{"compound": "low-cristobalite SiO2(101) carrying 4.9 single silanol (≡Si–OH) sites per nm²", "system": "etch step (*O)3TiF + HCl(g) → (*O)2TiClF···*OH (HCl adding across the Ti-O back bond; Ti in place of the reacting Si atom), simulation cell of 1.63 nm²", "method": "r2SCAN+rVV10", "remark": "not checked against measurements", "initial-state adsorption energy Ead (negative for binding) [eV]": -0.50, "energy of reaction (infinitely separated reactants to product) [eV]": -0.40, "reaction energy ΔE at the best site identified (product minus isolated reactants) [eV]": -0.78}
{"compound": "H-terminated Si(100)-(2×1), one H per dimer atom", "system": "etch step (*Si)2(*SiH)SiH + H2(g) → (*Si)(*SiH)SiH2 + *SiH (H2 breaking the Si-Si back bond), surface area of 1.18 nm² per cell", "method": "r2SCAN+rVV10", "remark": "not checked against measurements", "binding energy of the reactant on the surface before reaction (negative if bound) [eV]": -0.04, "product energy with respect to the separated reactants [eV]": 0.57}